[scalar-relativistic r2SCAN] isolated system of one neutral iron atom and one neutral tin atom, lowest electronic state found, positive if the Sn end is positive: dipole at 0.3 Å internuclear separation = 1.89 D, dipole at 0.35 Å internuclear separation = 2.13 D, dipole at 0.4 Å internuclear separation = 1.63 D, dipole at 0.45 Å internuclear separation = -1.01 D, dipole at 0.5 Å internuclear separation = -0.56 D, dipole at 0.6 Å internuclear separation = 1.93 D
[transition-state theory on r2SCAN+rVV10] clean Mo(110), reaction [C6H17N2Si]* + Hf(NMe2)4 → NMe2* + [C6H17N2Si]Hf(NMe2)3* (Hf(NMe2)4 = tetrakis(dimethylamido)hafnium) at a full inhibitor layer of bis(dimethylamino)dimethylsilane (bound by SiMe2(NMe2)2 → SiC6H17N2* + ½ H2; 2.0 per nm²), 1.54 nm² cell, gas at 10 Pa (remark: not checked against measurements; from a constrained structure, not a true saddle; the final products' energy is unknown; with estimated vibrations): log10 of the site-normalised net rate (s⁻¹) at 150 °C, parallel reactions not considered = -35.0, log10 of the site-normalised net rate (s⁻¹) at 250 °C, parallel reactions not considered = -29.5, log10 of the site-normalised net rate (s⁻¹) at 350 °C, parallel reactions not considered = -25.7